Calculated properties

We ran DFT (r2SCAN) on MgCdZn2Se3S (Cm) and found that its CBM effective mass is 0.16 m_e.
When CdThF6 (Fm-3m) is calculated with optB86b-vdW, the CBM effective mass is 0.71 m_e.